## pristine (001) facet of m-HfO₂, surface Hf atom (bonded to 5 O, and to C of the adsorbate; 0.8 Å below the adsorbate-free surface's top heavy atom) beside intact adsorbed SiMe4, adsorbed at a surface density of 0.95 × 10¹⁴ per cm²
r2SCAN ΔSCF on r2SCAN+rVV10 geometries results
remark: its lab check passed, but had no case like this; the surface is metastable, as it has a lower form; less sure for a transition metal in a compound
Hf 4f7/2 CLS relative to the substrate component: 0.12 eV
ΔBE_initial(Hf 4f7/2) vs. substrate peak: 0.04 eV
Hf 4f7/2 core-level shift from the substrate line (final-state part only): 0.08 eV